We ran HSE06 on Ge on Ga's site with added H near the interface of amorphous HfO2 on amorphous InGaZnO4 (2.9 Å into the amorphous InGaZnO4 from interface 1) (remark: one site in one model; not checked against measurements) and found that its binding energy relative to interstitial H 5.8 Å into amorphous InGaZnO4, bound positive, Fermi level at the amorphous InGaZnO4 valence band edge is -0.39 eV, its binding energy of H relative to interstitial H at 5.8 Å into the amorphous InGaZnO4, positive for bound, E_F at the a-InGaZnO4 midgap is -0.39 eV and its H binding energy relative to interstitial H 5.8 Å into a-InGaZnO4, positive if bound, E_F at the CBM of a-InGaZnO4 is -0.39 eV.